First-principles data

Compound, Symmetry, Case, Method, Remark, Result
NbCoP, No. 62, -, mBEEF, -, density of states N(E) averaged over approximately EF ± 0.4 eV 0.679 states/eV per atom
Sr3NbTi2O9, Cmmm, "neutral O vacancy (site 4 of 4), 30-atom cell", mBEEF, -, density of states N(E) averaged over approximately EF ± 0.4 eV 0.275 states/eV per atom
Nb3MoS7Se, No. 160, "neutral vacancy on the niobium sublattice (VNb) (site 3 of 3), supercell of 36 atoms", DFT-HSE06, -, density of states N(E) averaged over approximately EF ± 0.4 eV 0.402 states/eV per atom
Ti3Rh2Pt2, C2/m, "Zn substituting for Pt, 1 in 8", BEEF-vdW, -, density of states N(E) averaged over approximately EF ± 0.4 eV 0.903 states/eV per atom
4Ha-tantalum(IV) selenide, -, "titanium atom occupying a tantalum lattice site (TiTa) (site 2 of 3), 1 in every 16 substituted", HSE06+D3(BJ), "doubtful: the cells may differ in a second way, such as a distortion that only some of them made, so their differences needn't come from the stated change", density of states N(E) averaged over approximately EF ± 0.4 eV 0.416 states/eV per atom
MgV2O4, No. 74, "silver atom occupying a magnesium lattice site (Ag(Mg)), 1 in every 4 substituted", BEEF-vdW, -, density of states N(E) averaged over approximately EF ± 0.4 eV 0.425 states/eV per atom; spin polarisation in the vicinity of the Fermi level 97.80 %; net spin magnetization integrated over the cell 15 μB; largest single-site spin moment (m_max) 2.033 μB
Ag4Al3, No. 71, "neutral nitrogen at an interstitial site (N(i)), supercell of 35 atoms", DFT-PBEsol, -, density of states N(E) averaged over approximately EF ± 0.4 eV 0.276 states/eV per atom
SrCa2YPd, No. 10, "gold atom occupying a palladium lattice site (AuPd), 1 in every 6 substituted", DFT-r2SCAN, -, density of states N(E) averaged over approximately EF ± 0.4 eV 0.891 states/eV per atom
CaYAuSn, No. 216, "zirconium atom occupying a calcium lattice site (ZrCa), doped with 12.5% zirconium", DFT-PBEsol, -, density of states N(E) averaged over approximately EF ± 0.4 eV 0.469 states/eV per atom
Mg6VCrO8, No. 123, "neutral vacancy on the magnesium sublattice (v(Mg)) (site 1 of 3), supercell of 32 atoms", DFT-r2SCAN, -, density of states N(E) averaged over approximately EF ± 0.4 eV 0.145 states/eV per atom; spin polarisation in the vicinity of the Fermi level -44.84 %; net spin magnetization integrated over the cell 1.009 μB; largest single-site spin moment (m_max) 2.821 μB
SrMg6Zn4, No. 187, -, DFT-PBEsol, -, density of states N(E) averaged over approximately EF ± 0.4 eV 0.377 states/eV per atom
TaWS4, No. 160, "phosphorus atom occupying a sulfur lattice site (PS) (site 4 of 4), 1 in every 16 substituted", rev-vdW-DF2, -, density of states N(E) averaged over approximately EF ± 0.4 eV 0.338 states/eV per atom
Ca2Pd3Zn, R-3m, "Zr substituting for Ca, 1 in 8", vdW-DF3-opt1, -, density of states N(E) averaged over approximately EF ± 0.4 eV 0.459 states/eV per atom
Mg3Rh2PdIn3, No. 189, "neutral vacancy on the indium sublattice (VIn), supercell of 27 atoms", HISS, -, density of states N(E) averaged over approximately EF ± 0.4 eV 0.340 states/eV per atom
LaLuCu2O5, No. 8, -, N12, -, density of states N(E) averaged over approximately EF ± 0.4 eV 0.245 states/eV per atom
Cu7GaSi2, I4/mmm, "Al substituting for Ga, 1 in 5", DFT-HSE06, -, density of states N(E) averaged over approximately EF ± 0.4 eV 0.242 states/eV per atom
HfTi3Ge4, No. 47, "neutral vacancy on the titanium sublattice (VTi) (next to 8 Ge and 4 Ti), supercell of 32 atoms", rSCAN, -, density of states N(E) averaged over approximately EF ± 0.4 eV 0.546 states/eV per atom
CrB-type niobium monoboride, -, "magnesium atom occupying a niobium lattice site (MgNb), 1 in every 14 substituted", DFT-HSE06, -, density of states N(E) averaged over approximately EF ± 0.4 eV 0.205 states/eV per atom
VTaO4, No. 119, "neutral vacancy on the tantalum sublattice (v(Ta)), supercell of 30 atoms", r²SCAN+D3(BJ), -, density of states N(E) averaged over approximately EF ± 0.4 eV 0.145 states/eV per atom; spin polarisation in the vicinity of the Fermi level 90.10 %; net spin magnetization integrated over the cell 5 μB; largest single-site spin moment (m_max) 1.623 μB
Y4SbAsSe2, No. 10, -, DFT-HSE06, -, density of states N(E) averaged over approximately EF ± 0.4 eV 0.293 states/eV per atom
Y4Rh, I-42d, "Pd substituting for Rh, 1 in 6", DFT-PBEsol, -, density of states N(E) averaged over approximately EF ± 0.4 eV 1.250 states/eV per atom; largest single-site spin moment (m_max) 0.001 μB; spin polarisation in the vicinity of the Fermi level 0.02 %
Zr2NiAu3Al2, No. 156, "titanium atom occupying a zirconium lattice site (TiZr) (next to 6 Al, 7 Au and 1 Ni), doped with 12.5% titanium", DFT-PBEsol, -, density of states N(E) averaged over approximately EF ± 0.4 eV 0.498 states/eV per atom
Sr2PdCuAs2, P-6m2, -, DFT-HSE06, doubtful, density of states N(E) averaged over approximately EF ± 0.4 eV 0.200 states/eV per atom
Au8Cu4Bi, No. 12, "cadmium atom occupying a gold lattice site (CdAu) (14-fold site), 1 in every 16 substituted", DFT (LDA), -, density of states N(E) averaged over approximately EF ± 0.4 eV 0.352 states/eV per atom
BaIrRhCu, No. 160, -, DFT-r2SCAN, -, density of states N(E) averaged over approximately EF ± 0.4 eV 0.594 states/eV per atom; spin polarisation in the vicinity of the Fermi level -39.75 %; largest single-site spin moment (m_max) 0.590 μB
Zr11TiPdIn3, No. 99, -, mBEEF, -, density of states N(E) averaged over approximately EF ± 0.4 eV 1.030 states/eV per atom
MgZrPd, No. 157, -, DFT-PBEsol, -, density of states N(E) averaged over approximately EF ± 0.4 eV 0.857 states/eV per atom
Y3Rh2Zn3, No. 189, -, DFT-r2SCAN, -, density of states N(E) averaged over approximately EF ± 0.4 eV 0.712 states/eV per atom
ScZr3Zn8, P3m1, "Ta substituting for Zr (next to 12 Zn and 4 Zr), 1 in 9", DFT-HSE06, -, density of states N(E) averaged over approximately EF ± 0.4 eV 0.673 states/eV per atom
Pd13In3, No. 38, "neutral vacancy on the palladium sublattice (VPd) (site 5 of 7), supercell of 32 atoms", HISS, -, density of states N(E) averaged over approximately EF ± 0.4 eV 0.380 states/eV per atom
Nb2CSi, No. 194, -, AM05, -, density of states N(E) averaged over approximately EF ± 0.4 eV 0.374 states/eV per atom
ZrSiP2, Pm, "Sn substituting for Si, 25% Sn", r²SCAN+SOC, -, density of states N(E) averaged over approximately EF ± 0.4 eV 0.071 states/eV per atom